| crystal | symmetry | theory | net spin moment [Bohr magnetons per atom] |
|---|---|---|---|
| HfFeSn | F-43m, cubic | r²SCAN | 0.61 |